First-principles data

Within RPBE, a Si dangling bond (backed by three Si, a centre of the Pb family) near the interface of interface between SiO2 and Si(001) (0.9 Å into the Si from interface 1, total charge 0, reaction: Si-Cl + H2O → Si-OH + HCl) (remark: one path at one site in one model; not checked against measurements) is found to have an E_rel of the initial state (ref. charge-neutral passivated site alone and free H2O) of 0.50 eV and an E_TS − [E(neutral passivated site) + E(H2O, gas)] of 2.11 eV.

a near-interface Si dangling bond with three Si back-bonds at HfO2/Si(001) (0.7 Å into the Si from interface 2, the lower (001) face of Si against HfO2, total charge 0, reaction: Si-Cl + H2O → Si-OH + HCl) was studied in RPBE (remark: one path at one site in one model; an end point may not be fully relaxed; not checked against measurements), where its E_rel of the initial state (ref. charge-neutral passivated site alone and free H2O) equals 1.14 eV.